Crystal, Symmetry, Theory, Remark, "Energy of mixing ΔE_mix (reference states: YPtSb and ScPtSb, both in space group F-43m) [meV/atom]"
YSc3Pt4Sb4 (yttrium scandium platinum antimonide), #215, PBEsol0, doubtful: it includes the strain energy of another functional's geometry, 10.35